[LAK on r2SCAN geometries] amorphous In-Zn oxide (In:Zn = 5:1), In atom (bonded to 5 O; 3.22 Å from the defect) at interstitial H (charge +1; as a hydroxyl; nearest metals In at 2.7 Å, Zn at 2.7 Å, In at 2.8 Å, In at 2.9 Å and In at 3.2 Å) (remark: such values missed their lab check, which had only other elements; a learned potential made the glass; includes a lasting rearrangement of the glass): ¹¹⁵In C_Q = 134 MHz
[LAK on r2SCAN geometries] amorphous In-Zn-O with In:Zn = 2:1, In atom (bonded to 5 O; 3.76 Å from the defect) at an O vacancy holding two H (charge +2; as one H on metal and a hydroxyl; the missing O was bonded to 4 In; nearest metals In at 1.9 Å, In at 2.4 Å, In at 2.5 Å, In at 2.9 Å and Zn at 3.5 Å) (remark: such values missed their lab check, which had only other elements; a learned potential made the glass): ¹¹⁵In C_Q = 290 MHz
[LAK on r2SCAN geometries] amorphous In-Ga-O with In:Ga = 2:1, In atom (bonded to 6 O at 2.15 to 2.34 Å), pristine, quenched model 5 (remark: such values missed their lab check, which had only other elements; a learned potential made the glass; the sign means little, as η is near 1): ¹¹⁵In C_Q = 146 MHz
[r²SCAN] am-In₂O₃, In atom (bonded to 5 O; to 6 O without the defect; 2.57 Å from the defect) at an O vacancy (charge +2; the missing O was bonded to 4 In; nearest metals In at 2.1 Å, In at 2.1 Å, In at 2.6 Å, In at 3.0 Å and In at 3.5 Å) (remark: such values missed their lab check, which had only other elements; a learned potential made the glass): ¹¹⁵In C_Q = 143 MHz, quadrupole asymmetry parameter η = 0.84